Within harmonic transition-state theory on optB88-vdW//rev-vdW-DF2, the reaction Ti(N(CH3)2)4* → Ti(N(CH3)2)3* + N(CH3)2* on Al-terminated γ-TiAl(110) (remark: the same calculation in rev-vdW-DF2 missed its lab check on barriers) is found to have a log10 k$_f$(200 °C) in s⁻¹ of 10.9, a log10 k$_f$(300 °C) in s⁻¹ of 11.0, a log10 k$_f$(400 °C) in s⁻¹ of 11.2, a log10 k$_b$ (s⁻¹ per site, unit coverages) at 300 °C of 0.6 and a log₁₀ of the surface reaction probability per collision from the gas phase at 300 °C of 0.0.
Within harmonic transition-state theory on rev-vdW-DF2, N loss from TiHNF* to give TiHF* and N* on N/Ti-terminated TiN(100) (remark: this method missed its lab check on barriers) is found to have a log10 k$_f$(200 °C) in s⁻¹ of -18.2, a log10 k$_f$(300 °C) in s⁻¹ of -12.7, a log10 k$_f$(400 °C) in s⁻¹ of -8.9 and a log10 k$_b$ (s⁻¹ per site, unit coverages) at 300 °C of 11.4.
CH$_3$C(a) → CH$_3$(a) + C(a) on the tungsten (110) surface was studied in harmonic transition-state theory on RPBE//rev-vdW-DF2, where its log10 k$_f$(200 °C) in s⁻¹ equals -6.5, its log10 k$_f$(300 °C) in s⁻¹ equals -3.0, its log10 k$_f$(400 °C) in s⁻¹ equals -0.6 and its log10 k$_b$ (s⁻¹ per site, unit coverages) at 300 °C equals 0.2.
Within harmonic transition-state theory on optB88-vdW//rev-vdW-DF2, dissociation of adsorbed CH$_3$N(CH$_3$)CHCHN(CH$_3$)CH$_3$ into adsorbed CH$_3$N(CH$_2$)CHCHN(CH$_3$)CH$_3$ and an adsorbed H atom on Ni-terminated δ-Ni$_2$Si(100) (axes b < a < c) (remark: the same calculation in rev-vdW-DF2 missed its lab check on barriers) is found to have a log10 k$_f$(200 °C) in s⁻¹ of 5.9, a log10 k$_f$(300 °C) in s⁻¹ of 7.3, a log10 k$_f$(400 °C) in s⁻¹ of 8.2, a log10 k$_b$ (s⁻¹ per site, unit coverages) at 300 °C of 7.2 and a log₁₀ of the surface reaction probability per collision from the gas phase at 300 °C of 0.0.
the reaction Ru(dmbd)(CO)2* → Ru(dmbd)(CO)* + CO* on Ru(0001) (dmbd: 2,3-dimethylbutadiene) was studied in harmonic transition-state theory on RPBE//rev-vdW-DF2, where its log10 k$_f$(200 °C) in s⁻¹ equals 13.0, its log10 k$_f$(300 °C) in s⁻¹ equals 13.1, its log10 k$_f$(400 °C) in s⁻¹ equals 13.1 and its log10 k$_b$ (s⁻¹ per site, unit coverages) at 300 °C equals 11.4.
CH$_2$C* → CH$_2$* + C* on Al/Sc-terminated Al$_3$Sc(111) was studied in harmonic transition-state theory on rev-vdW-DF2 (remark: this method missed its lab check on barriers), where its log10 k$_f$(200 °C) in s⁻¹ equals -3.9, its log10 k$_f$(300 °C) in s⁻¹ equals -0.9 and its log10 k$_f$(400 °C) in s⁻¹ equals 1.2.
the reaction SiH2I* → SiHI* + H* on Si-terminated ZrSi2(021) (axes c < a < b) was studied in harmonic transition-state theory on optB88-vdW//rev-vdW-DF2 (remark: the same calculation in rev-vdW-DF2 missed its lab check on barriers), where its log10 k$_f$(200 °C) in s⁻¹ equals 7.2, its log10 k$_f$(300 °C) in s⁻¹ equals 8.2, its log10 k$_f$(400 °C) in s⁻¹ equals 8.9 and its log10 k$_b$ (s⁻¹ per site, unit coverages) at 300 °C equals 5.4.
Within harmonic transition-state theory on r²SCAN+rVV10//rev-vdW-DF2, the surface reaction IrCl(CO)3* + AlCl2* ⟶ Ir(CO)3* + AlCl3* on the Al/Ir-terminated IrAl(110) slab (remark: the same calculation in rev-vdW-DF2 missed its lab check on barriers; only an estimate, as no saddle converged) is found to have a base-10 logarithm of the per-site forward rate constant in s⁻¹ at 200 °C and unit coverages of 12.2, a base-10 logarithm of the per-site forward rate constant in s⁻¹ at 300 °C and unit coverages of 12.4, a base-10 logarithm of the per-site forward rate constant in s⁻¹ at 400 °C and unit coverages of 12.5 and a log10 k$_b$ (s⁻¹ per site, unit coverages) at 300 °C of 7.2.